When the reaction 2 NH* → NH2* + N* on Hf/N-terminated HfN(100) is calculated with harmonic transition-state theory on optB88-vdW//rev-vdW-DF2 (remark: the same calculation in rev-vdW-DF2 missed its lab check on barriers; the program warned about an electronic state), the log10(k_rev/s⁻¹) at 300 °C, per site at unit coverages is 10.5.

When CNH2* dissociation into NH2* and C* on Mo(111) is calculated with harmonic transition-state theory on optB88-vdW//rev-vdW-DF2 (remark: the same calculation in rev-vdW-DF2 missed its lab check on barriers; a lower minimum than the products' lies just after the saddle), the log10(k_rev/s⁻¹) at 300 °C, per site at unit coverages is -0.1.

When the surface reaction B2_ads → 2 B_ads at the Al/Ni-terminated (110) surface of NiAl is calculated with harmonic transition-state theory on rev-vdW-DF2 (remark: this method missed its lab check on barriers; the saddle has no imaginary mode on a rigid slab; the surface itself rearranges), the log10(k_rev/s⁻¹) at 300 °C, per site at unit coverages is 4.4.

When dissociation of adsorbed WO2Cl2 into WOCl2* and O* on Si-terminated t-WSi2(112) (tetragonal) is calculated with harmonic transition-state theory on RPBE//rev-vdW-DF2 (remark: the surface itself rearranges; an earlier saddle may be higher; it probably has a faster way to split), the log10(k_rev/s⁻¹) at 300 °C, per site at unit coverages is 5.6.

We ran harmonic transition-state theory on rev-vdW-DF2 on SiFI2(ads) → SiFI(ads) + I(ads) on NiSi(111) with mixed Ni/Si termination (remark: this method missed its lab check on barriers; the surface itself rearranges; an adsorbate has partly split) and found that its log10(k_rev/s⁻¹) at 300 °C, per site at unit coverages is 5.9.

When C2H6(ads) → C2H5(ads) + H(ads) on Al3Sc(111) with mixed Al/Sc termination is calculated with harmonic transition-state theory on RPBE//rev-vdW-DF2, the log10(k_rev/s⁻¹) at 300 °C, per site at unit coverages is 4.0 and the log10 of the reactive sticking probability at 300 °C is -16.2.

When the reaction Al(C2H5)2* + Ta(CH3)3Cl2* → Al(C2H5)2Cl* + Ta(CH3)3Cl* on Al-terminated Al3Ta(110) is calculated with harmonic transition-state theory on rev-vdW-DF2 (remark: this method missed its lab check on barriers), the log10(k_rev/s⁻¹) at 300 °C, per site at unit coverages is -3.1.

We ran harmonic transition-state theory on rev-vdW-DF2 on the reaction Co(CO)* → Co* + CO* on Si-terminated CoSi2(111) precovered with 2.7 Co per nm² (in-plane cell area 1.12 nm²) (remark: this method missed its lab check on clean surfaces' barriers; the program warned about an electronic state; only an estimate, as no saddle converged) and found that its log10(k_rev/s⁻¹) at 300 °C, per site at unit coverages is 2.9.

We ran harmonic transition-state theory on RPBE//rev-vdW-DF2 on the reaction CCCC* → CCC* + C* on Al/Co-terminated CoAl(110) (remark: the program warned about an electronic state) and found that its log10(k_rev/s⁻¹) at 300 °C, per site at unit coverages is -0.6.

We ran harmonic transition-state theory on rev-vdW-DF2 on the reaction SiClOC(CH3)(CHC(CH3)(O))* → acac* + SiCl* on Sc/Si-terminated ScSi(010) (axes c < a < b) (acac: acetylacetonate) (remark: this method missed its lab check on barriers; the program warned about an electronic state; a bond is so stretched that an adsorbate may be little more than its pieces; the path may rise further; only an estimate, as no saddle converged; further bonds break past the saddle) and found that its log10(k_rev/s⁻¹) at 300 °C, per site at unit coverages is 6.6.

We ran harmonic transition-state theory on RPBE//rev-vdW-DF2 on Cu(acac)2 → Cu(acac) + acac (all species adsorbed on Cu(111)) (acac: acetylacetonate) and found that its log10(k_rev/s⁻¹) at 300 °C, per site at unit coverages is 8.3 and its log10 of the reactive sticking probability at 300 °C is -13.2.

When the reaction SiH3SiH2* → SiH3* + SiH2* on Ru(10-15) is calculated with harmonic transition-state theory on optB88-vdW//rev-vdW-DF2 (remark: the same calculation in rev-vdW-DF2 missed its lab check on barriers; a lower path, on which other bonds change too, may exist), the log10(k_rev/s⁻¹) at 300 °C, per site at unit coverages is 4.9.

We ran harmonic transition-state theory on RPBE//rev-vdW-DF2 on CH3F(a) → CH3(a) + F(a) on the (110) face of CsCl-prototype RuSi terminated by both Ru and Si and found that its log10(k_rev/s⁻¹) at 300 °C, per site at unit coverages is -3.9 and its log10 of the reactive sticking probability at 300 °C is -11.9.

We ran harmonic transition-state theory on r²SCAN+rVV10//rev-vdW-DF2 on the decomposition of adsorbed HCl to Cl and H adatoms on Si-terminated tetragonal-phase MoSi2(112) already carrying 9.7 N adatoms per square nanometer (in-plane cell area 1.24 nm²) (remark: the same calculation in rev-vdW-DF2 missed its lab check on clean surfaces' barriers; the surface itself rearranges; the layer rearranges into a lower form than its reference; the layer has a lower arrangement that the search missed; the barrier may be too high, as the path starts above the reactants' lowest state; may include a further rebuilding of the surface) and found that its log10(k_rev/s⁻¹) at 300 °C, per site at unit coverages is -10.2.

We ran harmonic transition-state theory on RPBE//rev-vdW-DF2 on the reaction Ir(C2H4)2(Cp)* → Ir(cyclo[CCHCHCHCH])(C2H4)2* + H* on Al/Ir-terminated IrAl(110) and found that its log10(k_rev/s⁻¹) at 300 °C, per site at unit coverages is 3.3 and its log10 of the reactive sticking probability at 300 °C is -10.8.

When the surface reaction CCN(a) → CN(a) + C(a) over Al-terminated CuAl2(001) (θ phase) is calculated with harmonic transition-state theory on rev-vdW-DF2 (remark: this method missed its lab check on barriers; the surface itself rearranges; a lower minimum than the products' lies just after the saddle), the log10(k_rev/s⁻¹) at 300 °C, per site at unit coverages is 3.6.

We ran harmonic transition-state theory on rev-vdW-DF2 on the reaction NbCp(CO)4* → NbCp(CO)3* + CO* on Si-terminated NbSi2(10-12) (remark: this method missed its lab check on barriers; the surface itself rearranges) and found that its log10(k_rev/s⁻¹) at 300 °C, per site at unit coverages is -2.2.

We ran harmonic transition-state theory on RPBE//rev-vdW-DF2 on Mo(NH)Br3* → MoNBr3* + H* on the Mo/N-terminated β-Mo2N(001) surface and found that its log10(k_rev/s⁻¹) at 300 °C, per site at unit coverages is 3.0.

When the reaction Ta(CH3)3Cl2* → Ta(CH3)2Cl2* + CH3* on Si-terminated TaSi2(10-12) is calculated with harmonic transition-state theory on RPBE//rev-vdW-DF2 (remark: the surface itself rearranges), the log10(k_rev/s⁻¹) at 300 °C, per site at unit coverages is -1.2.

We ran harmonic transition-state theory on r²SCAN+rVV10//rev-vdW-DF2 on CHCHCCHC* dissociation into CHCCCHC* and H* on the Si-terminated C49-TiSi2(021) surface (a < c < b) (remark: the same calculation in rev-vdW-DF2 missed its lab check on barriers; the surface itself rearranges; the saddle has no imaginary mode on a rigid slab) and found that its log10(k_rev/s⁻¹) at 300 °C, per site at unit coverages is 1.2.

When SiCl3OCH(CH2N(CH3)2)(CH3)(a) fragmentation to SiCl2OCH(CH2N(CH3)2)(CH3)(a) + Cl(a) on (111)-oriented NiSi2 with a terminating layer of Si is calculated with harmonic transition-state theory on RPBE//rev-vdW-DF2, the log10(k_rev/s⁻¹) at 300 °C, per site at unit coverages is -1.4 and the log10 of the reactive sticking probability at 300 °C is -18.7.

When the reaction IrCp(CO)2* + O* → IrCp(CO)* + CO2* on Ir(111) is calculated with harmonic transition-state theory on RPBE//rev-vdW-DF2 (remark: a lower minimum than the products' lies just after the saddle; only an estimate, as no saddle converged), the log10(k_rev/s⁻¹) at 300 °C, per site at unit coverages is 1.7.

When the reaction NiCp(NO)* → Ni(cyclo[CCHCHCHCH])(NO)* + H* on Ni(111) is calculated with harmonic transition-state theory on RPBE//rev-vdW-DF2 (remark: a ligand is bound by another atom than usual), the log10(k_rev/s⁻¹) at 300 °C, per site at unit coverages is 5.9.

We ran harmonic transition-state theory on rev-vdW-DF2 on the reaction CH3O* → CH3* + O* on Al-terminated γ-TiAl(110) (remark: this method missed its lab check on barriers; the program warned about an electronic state; a lower minimum than the products' lies just after the saddle) and found that its log10(k_rev/s⁻¹) at 300 °C, per site at unit coverages is -7.2.